First-principles data

Crystal & Symmetry & Case & Functional & Remark & Result \\
\hline
gaseous Ni(MeCp)H & - & name: hydrido(methylcyclopentadienyl)nickel & ωB97M-V//ωB97X-D3(BJ) & not checked against measurements & adiabatic ionisation energy 7.67 eV; vertical detachment energy (VDE) of the anion 1.53 eV \\
4H-SiC & - & fluorine interstitial adjacent to fluorine incorporated on the carbon sublattice, 4H polytype, charge 0, on the C site with 4 Si at 1.89 Å, atom: F with 2 Si at 1.76 to 1.82 Å and 1 F at 2.04 Å, part of the defect & HSE06 ΔSCF on r²SCAN geometries & such values missed their lab check, which had only other elements; less sure, as charge may have moved towards the hole & F 1s core-level shift with respect to F_C in the +1 charge state -1.13 eV \\
pyridine adsorbed on α-cristobalite SiO2(101) with 4.9 F per nm² & - & coverage 0.61 per nm², intact & r²SCAN+rVV10 & - & distortion energy of the surface on adsorption 1.13 eV; ΔE_def of the adsorbate 0.02 eV; interaction energy between the deformed adsorbate and the deformed surface -1.77 eV; nonlocal dispersion contribution to the adsorption energy -0.28 eV \\
SiH4 adsorbed on fluorinated MgO(111), with 13.1 bridging F per nm² & - & adsorbed as the whole molecule, 1.09 per square nanometre & rev-vdW-DF2//r²SCAN+rVV10 & not checked against measurements & E_slab+ads − E_slab − E_ads,free -0.15 eV \\
ordered In0.125Al0.875N & Cm & hydrogen incorporated on the nitrogen sublattice, ordered alloy, 4b site with 3 Al and 1 In nearest neighbors at an average distance of 1.92 Å & r²SCAN with HSE06 band edges & the host's gap may be too narrow & (0/+2) charge transition level above the VBM 2.52 eV; (0/+2) charge transition level below the CBM 2.01 eV \\
gaseous cyclo[C(CH(CH3)2)CH2CH2C(CH3)CHCH] & - & N2 bath gas at 100 Pa, reactant at 10 Pa & unimolecular rate theory on ωB97M(2)//PBE0-D3(BJ) & the same calculation in ωB97M-V missed its lab check on main-group rates; faster routes may be missing & log₁₀ k_uni,tot (s⁻¹), upper bound for one-step decomposition at T = 100 °C -21.3; log₁₀ k_uni,tot (s⁻¹), upper bound for one-step decomposition at T = 200 °C -12.7; log₁₀ k_uni,tot (s⁻¹), upper bound for one-step decomposition at T = 300 °C -7.1; log₁₀ k_uni,tot (s⁻¹), upper bound for one-step decomposition at T = 400 °C -3.1; minimum possible temperature for the overall single-step unimolecular decomposition rate to reach 0.01 s⁻¹ 435 °C \\
free pair of neutral iodine and cesium atoms & - & lowest state found, head-on (180° c.m. scattering), c.m. energies & scalar-relativistic MP2 & not checked against measurements & internuclear separation at closest approach for E = 1 eV 2.368 angstrom; internuclear separation at closest approach for E = 3 eV 2.262 angstrom; internuclear separation at closest approach for E = 10 eV 2.035 angstrom; internuclear separation at closest approach for E = 30 eV 1.726 angstrom; internuclear separation at closest approach for E = 100 eV 1.354 angstrom; internuclear separation at closest approach for E = 300 eV 1.041 angstrom \\
overlayer of CHC on Si-terminated TaSi2(10-12) & - & A = 1.53 nm² & RPBE//rev-vdW-DF2 & not checked against measurements; the surface itself rearranges & mean reaction energy per adsorbate for forming the adlayer from CH4(g) and H2(g), at 6.5 nm⁻² 3.54 eV; mean reaction energy per adsorbate for forming the adlayer from CH4(g) and H2(g), at 9.2 nm⁻² 3.79 eV; mean reaction energy per adsorbate for forming the adlayer from CH4(g) and H2(g), at 11.8 nm⁻² 4.10 eV \\
hafnon (HfSiO4) & - & arsenic incorporated on the oxygen sublattice, atoms exchanged with reservoirs of the pure elements & rev-vdW-DF2 with HSE06 band edges & not converged with the cell's size; not checked against measurements & defect formation energy E^f for a mid-gap Fermi level 10.00 eV; favoured charge state with the Fermi energy at the middle of the band gap 0.00 e \\
amorphous InGaZnO4 of low density (5.24 g/cm³) & - & O atom (neighbours Ga at 1.84 Å (which has 4 O), In at 2.08 Å (5 O), In at 2.18 Å (5 O)), defect-free, quenched sample 6 & r²SCAN ΔSCF & not checked against measurements; a learned potential made the glass & core-electron binding energy shift ΔCEBE of O 1s from the O mean in the defect-free film 0.37 eV \\
the aqueous cleavage of the Si-O bond of Si(OH)-O at a corner of the prism Si6O9, on the edge between its two triangles, whose other corners bear H (a cluster model of SiO2) by H3PO4 & - & 3 further explicit waters, etchant at 1 mol/L, associative path & B3LYP-D4/C-PCM & this method missed its lab check & Gibbs free energy increase at 25 °C between the two points that define the ωB97M-V barrier 78.0 kJ/mol \\
am-HfO2 with 6.7 F per nm² of surface & - & reaction Hf* + 4 F* + HCl(g) → Hf vacancy + HfF3Cl(g) + HF(g) at a top Hf atom (originally bonded to 5 F and 1 O), cell area 1.19 nm² & HSE06-D3(BJ)//r²SCAN+rVV10 & r2SCAN+rVV10 missed its lab check on which materials etch; one patch of a glass that a learned potential made; the surface is metastable, as it has a lower form & overall reaction energy per removed atom 4.10 eV \\
aqueous conversion of [Sc(C5H7O2)(H2O)5]²⁺ (capped trigonal prismatic, singlet, ligand bound by 2 carbonyl O) to [Sc(C5H7O2)(H2O)6]²⁺ (square antiprismatic, singlet, ligand bound by 2 carbonyl O) & - & balanced by liquid water; ligand, in any protonation state: acetylacetonate & ωB97M-V/SMD//B3LYP-D4 with no outer waters & not checked against measurements & ΔG⦵ at 25 °C 10.7 kJ/mol \\
one F atom on free-standing graphene with a six-atom hole (one ring) whose 6 rim atoms each carry one H & - & - & RPBE-D3(0) on r²SCAN+rVV10 geometries & barely checked against measurements & atomic binding energy at the strongest binding site (free-atom reference, exothermic positive) 2.70 eV; energy relative to ½ F2 (at its deepest site) -1.73 eV \\
Pt(acac)2* → Pt(acac)* + acac* on Pt(111) & - & acac: acetylacetonate & harmonic transition-state theory on RPBE//rev-vdW-DF2 & DFT didn't follow the whole path; the saddle is mainly another motion than the bond's breaking & log₁₀(k_−1/s⁻¹), reverse step, per site with θ = 1 for each reacting adsorbate, T = 300 °C 4.9; log10 of the reactive sticking probability at 300 °C -16.9 \\
gaseous GeCl2(NEt2)⁺ & - & cation of: dichloro(diethylamido)germanium & ωB97M-V//ωB97X-D3(BJ) & the ion is at best metastable & GS spin multiplicity 1 \\
MoF2 adsorbed on Mo(110) precovered with 8.0 N per nm² & - & 1.12 nm² cell & rev-vdW-DF2 & the surface itself rearranges & shortest bond between an Mo atom of the adsorbate and an Mo atom of the surface 2.71 angstrom; shortest F–Mo bond length between adsorbate and surface 2.02 angstrom; maximum Mo–F bond distance in the adsorbate 2.21 angstrom \\
SiHCl2* dissociation to SiHCl* + Cl* over Si-terminated HfSi(210) (lattice constants b < c < a) & - & - & RPBE//rev-vdW-DF2 & not checked against measurements & reaction energy relative to isolated adsorbed species, without coadsorbate interactions -0.41 eV \\
In2O3 (Ia-3) doped on O sites at an atomic ratio Cl/(Cl + O) = 4.17% (1.9×10²¹ cm⁻³) & - & periodically repeated neutral dopants, lattice constants fixed at the undoped r2SCAN values, no SOC & LAK on r²SCAN geometries & not checked against measurements & doping-induced valence band edge shift (aligned at the host cores) -0.064 eV; Bloch spectral weight of the VB edge 94 %; chlorine character of the valence band edge 1.3 %; ΔEC on doping (host-core aligned) 0.004 eV; retained spectral weight at the conduction band minimum (CBM) 97 %; Cl contribution to the conduction band minimum 1.6 % \\
formation of [Cu(NH3)2(H2O)4]²⁺ from [Cu(NH3)(H2O)4]²⁺ and NH3 in water & - & - & r²SCAN-D4/SMD//B3LYP-D4 with 12 explicit outer waters & the same calculation in ωB97M-V/SMD missed its lab check; the method's mean absolute error on like measurements is 1.9 log units & base-10 logarithm of the binding constant K at 25 °C 4.9 \\
amorphous In-Ga-Zn oxide (In:Ga:Zn = 1:3:2) & - & O atom (bonded to 2 In and 1 Ga; 3.48 Å from the defect) at interstitial H (charge +1; as a hydroxyl; nearest metals Ga at 2.5 Å, Ga at 2.6 Å, In at 2.9 Å, In at 3.3 Å and Zn at 3.5 Å) & LAK on r²SCAN geometries & such values missed their lab check; a learned potential made the glass & ¹⁷O quadrupolar coupling constant C_Q 3.55 MHz \\
post-reactive complex for Al(CH3)3 + Si(OH)(OSiH3)3 → Al(CH3)2(OH) + Si(CH3)(OSiH3)3 (gas phase) & - & singlet; second reactant: a molecular model of a lone silanol; surface modeled: silica & ωB97X-D3(BJ) & - & silicon–carbon distance for the bond that the reaction forms 1.84 angstrom; MBO(Si–C) for the bond formed during the reaction 1.23 \\
clean silicon (100) surface with p(2×2) dimer buckling & - & band of the wag of CH2 bonded to C and N (mixed with the umbrella of CH3 bonded to C; 3 modes per cell) at the reacting site after the step Hf(NEtMe)4 → Hf(NEtMe)3* + NEtMe*, simulation cell of 1.2 nm² & rev-vdW-DF2 & not checked against measurements; the product may have lower forms & IR intensity per cell with the field normal to the surface 9.7 km/mol \\
F_O defect in a-In-Ga-Zn-O with a cation ratio of In:Ga:Zn = 4:2:3 & - & per-site values, averaged & HSE06 (relaxed in HSE06) & a learned potential made the glass; not checked against measurements; some of its traps are shallow in r2SCAN, and may ionise in a larger cell & (−1/+1) charge transition level below the CBM -0.73 eV \\